First-principles data

## S8 Ta1 W3 [Pmm2], 4 GPa
rSCAN results
density of states within about 0.4 eV of the Fermi energy: 0.199 states/eV per atom

## Si4 Ti3 Zr1 [Cmc2_1], biaxial ε∥ = +3%, (100) plane
r2SCAN+rVV10 results
density of states within about 0.4 eV of the Fermi energy: 0.397 states/eV per atom

## MnFe2Pt4Ni5 [Pmm2]
DFT (PBE) results
density of states within about 0.4 eV of the Fermi energy: 0.896 states/eV per atom
spin polarisation in the vicinity of the Fermi level: -28.48 %
max. atomic spin moment ms: 3.327 μ_B

## Hf5NbN6 [P-3m1]
DFT (r2SCAN) results
density of states within about 0.4 eV of the Fermi energy: 0.307 states/eV per atom

## Al1 Ga7 Zn4 [Amm2], in the Au4Ga7Al lattice
DFT (LDA) results
density of states within about 0.4 eV of the Fermi energy: 0.349 states/eV per atom

## V1 W1 [R-3m]
DFT (r2SCAN) results
remark: doubtful
density of states within about 0.4 eV of the Fermi energy: 0.811 states/eV per atom

## Cd1 Sb4 Sn2 Zn1 [Aem2]
DFT (PBE) results
density of states within about 0.4 eV of the Fermi energy: 0.141 states/eV per atom
ΔE relative to the I-4 configuration: 16.93 meV/atom

## Ga2 Ge3 Te6 [R3m], biaxial ε∥ = -1%, (0001) plane
vdW-DF-cx results
density of states within about 0.4 eV of the Fermi energy: 0.304 states/eV per atom
strain energy: 1.138 meV/atom
average in-plane normal stress (+ tensile, − compressive): -0.691 GPa

## C2 Ge3 Si1 [P6_3/mmc]
DFT (r2SCAN) results
density of states within about 0.4 eV of the Fermi energy: 0.254 states/eV per atom

## In6 N5 P1 [P3m1], biaxial ε∥ = -1.6%, (0001) plane
DFT (LDA) results
density of states within about 0.4 eV of the Fermi energy: 0.072 states/eV per atom

## Nb5MoC3B3 [P3m1], at 7.5 GPa
DFT (PBE) results
density of states within about 0.4 eV of the Fermi energy: 0.428 states/eV per atom

## As2 Nb5 P4 Ta1 [Imm2], uniaxial strain ∥ [001]: +1%, transverse dimensions constant
DFT (PBEsol) results
density of states within about 0.4 eV of the Fermi energy: 0.271 states/eV per atom
strain energy: 1.158 meV/atom
σ (uniaxial, tension positive): 2.661 GPa